Simulation summary

| Formula | Space group | System | Method | D(E) averaged from about 0.4 eV below to about 0.4 eV above EF [states/eV per atom] |
|---|---|---|---|---|
| Hf3S4Te2 | P3m1, no. 156 | Zr(Hf) center (site 2 of 3), sublattice concentration 1/12 | rev-vdW-DF2 | 0.221 |
| ScZr3Zn8 | P3m1 | Mg substituting for Zr (next to 12 Zn and 4 Zr), 1 in 9 | r²SCAN+SOC | 0.787 |
| Ti2RhNiSb2 | R3m, no. 160 | V(Ti)^{×} center (10-fold site), periodic cell with 24 atoms | TM | 0.119 |
| MgY4Te5 | I4/m, no. 87 | B(i)^{×} center, periodic cell with 30 atoms | v2-sregTM | 0.439 |
| TaNi6Zn | P-6m2, no. 187 | Au(Zn) center, sublattice concentration 1/6 | r²SCAN+SOC | 0.821 |
| ThSi2-type YSi2 | I41/amd, no. 141 | Lu(Y) center, sublattice concentration 1/10 | N12 | 0.439 |
| SrN | C2/m, no. 12 | C(N) center (6-fold site), sublattice concentration 1/16 | r2SCAN meta-GGA | 0.592 |
| Ti5Se4 | I4/m | Cl substituting for Se, 1 in 12 | HSE06 hybrid DFT | 0.508 |